First-principles data

MnSn3Se4 [Cmmm]
functional: r²SCAN+rVV10
mean energy of the filled selenium 4p states measured from the Fermi level: -3.97 eV